First-principles data

orthorhombic CaCoGa4 (Pmma), (001) facet, 13.5-Å-thick slab / SG4 / work function: 3.05 eV
AlB2-type yttrium diboride, (10-11) facet, 20.5-Å-thick slab / r2SCAN / work function: 3.20 eV
monoclinic Ru6Pt (C2/m), (100) facet, 13.3-Å-thick slab / vdW-DF / work function: 4.44 eV
hexagonal BaCuSi (P-6m2), (11-20) facet, 6.2-Å-thick slab / PBEsol / work function: 2.85 eV
tetragonal Ti3Ta2Ru4Co (P4mm), (110) facet, 4.3-Å-thick slab / PBEsol / work function: 4.38 eV
monoclinic ZrTi2SnSe8 (C2/m), nanosheet, 2 monolayers / rVV10 (remark: doubtful: the cells may differ in a second way, such as a distortion that only some of them made, so their differences needn't come from the stated change) / work function: 5.80 eV
tetragonal Pd7In (I4/mmm), (100) facet, 5.9-Å-thick slab / vdW-DF-cx / work function: 4.93 eV
orthorhombic Cu2HgGeS2Se2 (Fmm2), (110) facet, 14.0-Å-thick slab / LDA / work function: 5.11 eV
HfFeIrGa (F-43m), (110) surface, 4.3 Å film / PBEsol / work function: 4.14 eV
Sc2RuBi (P4/mmm), (110) surface, 4.6 Å film / HSE06 / work function: 4.03 eV
tetragonal ZrCo2P2 (I4/mmm), (100) facet, 5.5-Å-thick slab / LDA / work function: 4.45 eV
TiMoSe4, nanosheet / PBEsol / work function: 5.61 eV
ScZrIn, film with its surfaces parallel to the (100) planes, approximately 8 Å thick, with Ga on the outermost In sites / TASK / work function: 2.67 eV
Fe5Pt4Pd (P2/m), (110) surface, 9.2 Å film / vdW-DF / work function: 4.47 eV
SrPdAl3 (I4mm), (100) surface, 13.0 Å film / HSEsol / work function: 3.86 eV
Sc2Al3Ge2, film with its surfaces parallel to the (100) planes, ~10 Å thick, indexed on the ordered crystal's axes, outermost Al replaced by In / mBEEF / work function: 4.19 eV
orthorhombic Ti2C (dititanium carbide) (Pnma), (100) facet, 9.9-Å-thick slab / LDA / work function: 2.69 eV
Ni3Ga2Al (P4/mmm), (110) surface, 6.1 Å film / HSE12 / work function: 4.79 eV
trigonal AuCu2Sn3 (P-3m1), (10-10) facet, 3.6-Å-thick slab / PBEsol / work function: 4.42 eV
ordered Hf0.5Zr0.5STe, Bi-for-Te substitution (next to 2 Hf and 1 Zr) in a sheet, 25% Bi doping / LDA / work function: 5.40 eV
ZrPdIn2, film with its surfaces parallel to the (001) planes, ~10 Å thick, indexed on the ordered crystal's axes, outermost In replaced by Ga / PBEsol / work function: 4.26 eV
rhombohedral Ni2CuAl4 (R3m), (11-20) facet, 5.5-Å-thick slab / r2SCAN / work function: 4.43 eV
hexagonal La2Rh3Zn (P6_3/mmc), (10-10) facet, 14.5-Å-thick slab / rev-vdW-DF2 / work function: 3.09 eV
orthorhombic Pt4In (Imma), (001) facet, 6.9-Å-thick slab / HISS / work function: 4.40 eV